Calculated properties

Ba₅YS₆ (space group C2/m) was studied in r2SCAN+rVV10, where its states at the Fermi level equals 0.22 per eV per atom. Au₁₄GaSb (space group Amm2) was studied in r2SCAN, where its mean Bader charge (Au) equals -0.10 e, its mean Bader charge (Ga) equals 0.72 e and its mean Bader charge (Sb) equals 0.62 e. Within r2SCAN, CaIrAs (space group P2₁3) is found to have an energy of formation of -0.85 eV/atom. Within r2SCAN+rVV10, CeSe₂Br₂ (space group C2/m) is found to have an electron density of states mass of 28 m_e, an effective density of conduction states at 300 K of 3.8e+21 per cm³, a distance to the next conduction band of 0.06 eV, a hole mass of 3.1 m_e, a hole mass within layers of 6.0 m_e and a hole density of states mass of 9.0 m_e.